Computed values

Formula, Symmetry, Method, Electron effective mass m* [mₑ]
GaAl6N7, R3m, r2SCAN+D3(BJ), 0.38